* K10MgSc8GeS20 [P2/m]: r2SCANh calculated band gap 1.5 eV
* CsNa2YBi2 [P1]: DFT-r2SCAN density 4.69 g/cm³, energy above competing phases 50 meV/atom, cohesive energy 2.62 eV/atom
* Bi2FeTe5 [C2/m, #12]: r2SCAN+rVV10 largest atomic moment 3.20 μB, magnetisation 0.00 T, size of the spin polarisation at Fermi level 0.00 %, lead of parallel spins over the best other order -170 meV per magnetic atom
* Y4O5 [P-3m1, #164]: DFT-r2SCAN (remark: the magnetic order is undecided) largest atomic moment 0.37 μB, magnetisation 0.03 T, size of the spin polarisation at Fermi level 5 %, lead of parallel spins over the best other order 0.0 meV per magnetic atom
* Cu3NiO4 [P-1, #2]: r2SCAN+U formation energy -0.9 eV per atom
* Sc2MoN3 [C222, #21]: DFT-r2SCAN density 5.83 g/cm³, energy above competing phases 14 meV/atom, cohesive energy 6.30 eV/atom
* MnFe2CoPt4 [P4/mmm, #123]: DFT-r2SCAN largest atomic moment 3.96 μB, magnetisation 0.58 T, size of the spin polarisation at Fermi level 55 %, lead of parallel spins over the best other order -63 meV per magnetic atom
* LiAlB4C4 [C2/m, #12]: DFT-r2SCAN density 2.34 g/cm³, energy above competing phases 56 meV/atom, cohesive energy 6.21 eV/atom
* LaCdBiO [P4/nmm, #129]: DFT-r2SCAN shear modulus 30 GPa, Young's modulus 76 GPa
* Mg14AlCr3O6(CO3)14 [R3, #146]: DFT-r2SCAN formation energy -2.2 eV per atom
* Ca2MnTc3O9 [Pnma]: r2SCAN+U volume 11 Å³ per atom
* Mg2ZnSeS2 [Cmc2_1, #36]: DFT-r2SCAN bulk modulus 61 GPa
* Ba8In6O17 [C2/m, #12]: DFT-HSE06 calculated band gap 1.7 eV
* ordered Hf0.5Zr0.5PtGe0.5Si0.5 [P2_1/m, #11]: r2SCAN+D4 formation energy -1.1 eV per atom
* α-SnO [P4/nmm]: r2SCAN+rVV10 density 6.52 g/cm³, cohesive energy 4.58 eV/atom, states at Fermi level 0.019 per eV per atom [experiment: density = 6.4 g/cm³ (tetragonal, PbO (red) type, X-ray), cohesive energy = 837.1 kJ/mol (enthalpy of atomisation at 298.15 K)]
* NaCaNi2Ti8N12 [C2/m, #12]: DFT-r2SCAN (remark: the magnetic order is undecided) largest atomic moment 0.75 μB, magnetisation 0.06 T, size of the spin polarisation at Fermi level 44 %, lead of parallel spins over the best other order 0.0 meV per magnetic atom